Computed values

ZrSnSe4 [P2/m]
functional: SevenNet-l3i5 (machine-learned potential)
remark: doubtful: it includes the strain energy of another functional's geometry
formation enthalpy: -0.80 eV/atom

anatase-type ZrO2 [I41/amd], neutral Zr vacancy, 30-atom cell
functional: PBEsol
total magnetic moment per cell: 4 Bohr magnetons
maximum site-projected spin moment: 0.560 Bohr magnetons

InGaS3(010) [Cm, monoclinic], d_slab = 7.7 Å
functional: PBEsol
remark: doubtful: it includes the strain energy of another functional's geometry
surface formation energy: 0.32 J/m^2

Si3Ge2Sn [P3m1], (11-20) surface, 4.1 Å film, hydrogen-capped
functional: SevenNet-0 (machine-learned potential)
surface formation energy with respect to the bulk and H2 molecules: 0.059 J/m^2

VMoN2 [P-3m1, trigonal]
functional: PBE
average volume per atom: 9.4 Å³/atom

Pb3Sn2S5 [C2/m, monoclinic], neutral missing lead atom (v_Pb) (site 2 of 2), supercell of 30 atoms
functional: rSCAN
computed largest energy gap near the Fermi level: 0.415 eV
computed HOMO-LUMO gap: 0.000 eV

wurtzite gallium antimonide
functional: PBEsol
average volume per atom: 28.4 Å³/atom

PdNiGeSi [Pmm2, orthorhombic]
functional: r2SCAN
average DOS within approximately ±0.2 eV of the Fermi level: 0.275 states/eV per atom
mean magnitude of the group velocity on the Fermi surface: 6.584 10⁵ m/s

ordered AlP0.5As0.5 [P1, triclinic]
functional: HSE06
computed energy gap: 2.13 eV

niobium phosphide(110) [I4_1md, tetragonal], d_slab = 3.5 Å
functional: HSE06
work function Φ: 4.24 eV

Li2Sn5(100) [P4/mbm, tetragonal], d_slab = 5.1 Å
functional: PBE+D3(BJ)
surface formation energy: 0.67 J/m^2

ordered Hg0.4Zn0.6S [R3m, rhombohedral]
functional: PBEsol
formation enthalpy: -0.54 eV/atom

ordered Mg0.5Zn0.5F2 [I4_1md, tetragonal]
functional: LDA
electron band mass: 0.48 m_0

AgPdAl2(110) [Fm-3m, cubic], d_slab = 6.6 Å
functional: EAM (force field)
surface formation energy: 1.05 J/m^2

Pb2TeSe [P4/mmm]
functional: GFN1-xTB (tight binding)
PbSe–PbTe mixing energy (Fm-3m endmembers as reference): 54.50 meV/atom

nickel monosilicide [Pmmn, orthorhombic], platinum replacing nickel (Pt_Ni), 1 of 16 replaced
functional: LDA
remark: doubtful: it includes the strain energy of another functional's geometry
energy of substitution: 0.18 eV